Computed values

AlCuSSe [Cc, monoclinic] | DFT (r2SCAN) | bulk over shear modulus 2.29 | longitudinal sound speed 5.47 km/s | transverse sound speed 2.88 km/s | mean sound speed 3.22 km/s | Debye temperature 353 K | minimum lattice thermal conductivity 0.85 W/(m K)
AgInMg$_{6}$ [P-6m2, hexagonal] | DFT (r2SCAN) (remark: metallic, and in good metals electrons carry most of the heat) | bulk over shear modulus 1.90 | longitudinal sound speed 4.75 km/s | transverse sound speed 2.64 km/s | mean sound speed 2.94 km/s | Debye temperature 318 K | minimum lattice thermal conductivity 0.74 W/(m K)
NiO$_{12}$P$_{3}$Ti$_{2}$ [R-3c, rhombohedral] | r2SCAN+U | bulk over shear modulus 2.30 | longitudinal sound speed 8.30 km/s | transverse sound speed 4.36 km/s | mean sound speed 4.87 km/s | Debye temperature 632 K | minimum lattice thermal conductivity 1.8 W/(m K)
GdIr2 [Fd-3m] | DFT (r2SCAN) (remark: metallic, and in good metals electrons carry most of the heat) | bulk over shear modulus 2.36 | longitudinal sound speed 4.44 km/s | transverse sound speed 2.31 km/s | mean sound speed 2.58 km/s | Debye temperature 293 K | minimum lattice thermal conductivity 0.73 W/(m K)
CoRhTe$_{4}$ [P2/m, monoclinic] | r2SCAN+rVV10 (remark: metallic, and in good metals electrons carry most of the heat) | bulk over shear modulus 2.38 | longitudinal sound speed 3.27 km/s | transverse sound speed 1.70 km/s | mean sound speed 1.90 km/s | Debye temperature 198 K | minimum lattice thermal conductivity 0.45 W/(m K)
BIr$_{2}$ScSi [I4mm, tetragonal] | DFT (r2SCAN) (remark: metallic, and in good metals electrons carry most of the heat) | bulk over shear modulus 1.82 | longitudinal sound speed 5.82 km/s | transverse sound speed 3.28 km/s | mean sound speed 3.65 km/s | Debye temperature 453 K | minimum lattice thermal conductivity 1.2 W/(m K)
AuGa$_{3}$Sc$_{3}$ [Imm2, orthorhombic] | DFT (r2SCAN) (remark: metallic, and in good metals electrons carry most of the heat) | bulk over shear modulus 1.76 | longitudinal sound speed 4.85 km/s | transverse sound speed 2.75 km/s | mean sound speed 3.06 km/s | Debye temperature 342 K | minimum lattice thermal conductivity 0.81 W/(m K)
K$_{2}$SrCu(NO$_{2}$)$_{6}$ (potassium strontium hexanitrocuprate(II)) [Fmmm, orthorhombic] | DFT (r2SCAN) | bulk over shear modulus 2.50 | longitudinal sound speed 4.32 km/s | transverse sound speed 2.21 km/s | mean sound speed 2.48 km/s | Debye temperature 311 K | minimum lattice thermal conductivity 0.86 W/(m K)
Mn4Nb2O9 [P-3c1] | r2SCAN+U | bulk over shear modulus 2.89 | longitudinal sound speed 6.60 km/s | transverse sound speed 3.21 km/s | mean sound speed 3.61 km/s | Debye temperature 473 K | minimum lattice thermal conductivity 1.4 W/(m K)
Ni$_{2}$RuSe$_{4}$ [P-1, triclinic] | DFT (r2SCAN) (remark: metallic, and in good metals electrons carry most of the heat) | bulk over shear modulus 1.93 | longitudinal sound speed 4.86 km/s | transverse sound speed 2.69 km/s | mean sound speed 3.00 km/s | Debye temperature 346 K | minimum lattice thermal conductivity 0.85 W/(m K)
BaCoP [Cmce] | DFT (r2SCAN) (remark: metallic, and in good metals electrons carry most of the heat) | bulk over shear modulus 1.93 | longitudinal sound speed 4.51 km/s | transverse sound speed 2.50 km/s | mean sound speed 2.78 km/s | Debye temperature 293 K | minimum lattice thermal conductivity 0.66 W/(m K)
KAuF4 [I4/mcm] | DFT (r2SCAN) | bulk over shear modulus 2.55 | longitudinal sound speed 2.88 km/s | transverse sound speed 1.46 km/s | mean sound speed 1.64 km/s | Debye temperature 190 K | minimum lattice thermal conductivity 0.49 W/(m K)
Au$_{2}$InTi [Fm-3m, cubic] | DFT (r2SCAN) (remark: metallic, and in good metals electrons carry most of the heat) | bulk over shear modulus 4.65 | longitudinal sound speed 3.65 km/s | transverse sound speed 1.49 km/s | mean sound speed 1.69 km/s | Debye temperature 192 K | minimum lattice thermal conductivity 0.54 W/(m K)
F$_{6}$MoNaRb$_{2}$ [Fm-3m, cubic] | r2SCAN+U | bulk over shear modulus 1.80 | longitudinal sound speed 4.37 km/s | transverse sound speed 2.47 km/s | mean sound speed 2.74 km/s | Debye temperature 324 K | minimum lattice thermal conductivity 0.82 W/(m K)
CuSc$_{5}$Zn$_{4}$ [P4/mmm, tetragonal] | DFT (r2SCAN) (remark: metallic, and in good metals electrons carry most of the heat) | bulk over shear modulus 1.68 | longitudinal sound speed 5.50 km/s | transverse sound speed 3.17 km/s | mean sound speed 3.52 km/s | Debye temperature 399 K | minimum lattice thermal conductivity 0.95 W/(m K)
C$_{2}$H$_{7}$Cl$_{2}$MnNO$_{2}$ [C2/c, monoclinic] | r2SCAN+U+rVV10 | bulk over shear modulus 2.77 | longitudinal sound speed 4.29 km/s | transverse sound speed 2.12 km/s | mean sound speed 2.38 km/s | Debye temperature 317 K | minimum lattice thermal conductivity 0.95 W/(m K)
ordered PdGa$_{0.25}$Al$_{0.75}$ [R-3m, rhombohedral] | DFT (r2SCAN) (remark: metallic, and in good metals electrons carry most of the heat) | bulk over shear modulus 3.26 | longitudinal sound speed 5.34 km/s | transverse sound speed 2.49 km/s | mean sound speed 2.80 km/s | Debye temperature 344 K | minimum lattice thermal conductivity 0.98 W/(m K)
AlGaPtRu [Pmmm, orthorhombic] | DFT (r2SCAN) (remark: metallic, and in good metals electrons carry most of the heat) | bulk over shear modulus 2.17 | longitudinal sound speed 5.48 km/s | transverse sound speed 2.93 km/s | mean sound speed 3.27 km/s | Debye temperature 406 K | minimum lattice thermal conductivity 1.1 W/(m K)
perovskite O$_{3}$TmV | r2SCAN+U | bulk over shear modulus 2.29 | longitudinal sound speed 6.35 km/s | transverse sound speed 3.33 km/s | mean sound speed 3.73 km/s | Debye temperature 501 K | minimum lattice thermal conductivity 1.5 W/(m K)
La$_{2}$Rh$_{2}$Si [C2/c, monoclinic] | DFT (r2SCAN) (remark: metallic, and in good metals electrons carry most of the heat) | bulk over shear modulus 4.06 | longitudinal sound speed 3.86 km/s | transverse sound speed 1.66 km/s | mean sound speed 1.88 km/s | Debye temperature 201 K | minimum lattice thermal conductivity 0.52 W/(m K)
MnRh$_{3}$Ti$_{4}$ [P4/mmm, tetragonal] | DFT (r2SCAN) (remark: metallic, and in good metals electrons carry most of the heat) | bulk over shear modulus 3.24 | longitudinal sound speed 5.99 km/s | transverse sound speed 2.80 km/s | mean sound speed 3.15 km/s | Debye temperature 387 K | minimum lattice thermal conductivity 1.1 W/(m K)
Ag2CdGeS4 [Pna21] | DFT (r2SCAN) | bulk over shear modulus 3.76 | longitudinal sound speed 4.08 km/s | transverse sound speed 1.81 km/s | mean sound speed 2.04 km/s | Debye temperature 214 K | minimum lattice thermal conductivity 0.53 W/(m K)
ordered Sr$_{0.5}$Ca$_{0.5}$F$_{2}$ [I4$_{1}$/amd, tetragonal] | DFT (r2SCAN) | bulk over shear modulus 2.13 | longitudinal sound speed 5.89 km/s | transverse sound speed 3.16 km/s | mean sound speed 3.53 km/s | Debye temperature 429 K | minimum lattice thermal conductivity 1.1 W/(m K); vs measured: Sr0.5Ca0.5F2 (alloy, Fm-3m): Debye temperature = 346 K (diffraction, X-ray Debye-Waller factor)
La4SiSbTe2 [P2/m] | r2SCAN+rVV10 (remark: metallic, and in good metals electrons carry most of the heat) | bulk over shear modulus 1.77 | longitudinal sound speed 4.15 km/s | transverse sound speed 2.36 km/s | mean sound speed 2.62 km/s | Debye temperature 242 K | minimum lattice thermal conductivity 0.48 W/(m K)
Ba$_{3}$Bi$_{2}$In$_{9}$ [Immm, orthorhombic] | DFT (r2SCAN) (remark: metallic, and in good metals electrons carry most of the heat) | bulk over shear modulus 2.39 | longitudinal sound speed 2.90 km/s | transverse sound speed 1.50 km/s | mean sound speed 1.68 km/s | Debye temperature 158 K | minimum lattice thermal conductivity 0.33 W/(m K)
La$_{2}$O$_{2}$Sb$_{2}$TiZn [P-4m2, tetragonal] | DFT (r2SCAN) (remark: metallic, and in good metals electrons carry most of the heat) | bulk over shear modulus 2.00 | longitudinal sound speed 4.24 km/s | transverse sound speed 2.32 km/s | mean sound speed 2.59 km/s | Debye temperature 276 K | minimum lattice thermal conductivity 0.64 W/(m K)
CScSeZr [P-3m1, trigonal] | DFT (r2SCAN) (remark: metallic, and in good metals electrons carry most of the heat) | bulk over shear modulus 1.39 | longitudinal sound speed 6.91 km/s | transverse sound speed 4.18 km/s | mean sound speed 4.62 km/s | Debye temperature 541 K | minimum lattice thermal conductivity 1.3 W/(m K)
AuGa$_{2}$GeSr [Imm2, orthorhombic] | DFT (r2SCAN) (remark: metallic, and in good metals electrons carry most of the heat) | bulk over shear modulus 3.41 | longitudinal sound speed 3.51 km/s | transverse sound speed 1.61 km/s | mean sound speed 1.81 km/s | Debye temperature 194 K | minimum lattice thermal conductivity 0.49 W/(m K)
Fe$_{6}$Ga$_{6}$Yb [Immm, orthorhombic] | DFT (r2SCAN) (remark: metallic, and in good metals electrons carry most of the heat) | bulk over shear modulus 1.67 | longitudinal sound speed 5.15 km/s | transverse sound speed 2.97 km/s | mean sound speed 3.30 km/s | Debye temperature 407 K | minimum lattice thermal conductivity 1.1 W/(m K)
PtS$_{3}$Te$_{4}$Y$_{8}$ [R-3m, rhombohedral] | r2SCAN+rVV10 (remark: metallic, and in good metals electrons carry most of the heat) | bulk over shear modulus 1.76 | longitudinal sound speed 4.60 km/s | transverse sound speed 2.62 km/s | mean sound speed 2.91 km/s | Debye temperature 295 K | minimum lattice thermal conductivity 0.63 W/(m K)
C$_{3}$Gd$_{2}$Mo$_{2}$ [C2/m, monoclinic] | DFT (r2SCAN) (remark: metallic, and in good metals electrons carry most of the heat) | bulk over shear modulus 1.60 | longitudinal sound speed 5.84 km/s | transverse sound speed 3.41 km/s | mean sound speed 3.78 km/s | Debye temperature 455 K | minimum lattice thermal conductivity 1.2 W/(m K)
Sr2MnMoO6 [P21/c] | r2SCAN+U | bulk over shear modulus 2.16 | longitudinal sound speed 6.35 km/s | transverse sound speed 3.40 km/s | mean sound speed 3.80 km/s | Debye temperature 483 K | minimum lattice thermal conductivity 1.3 W/(m K)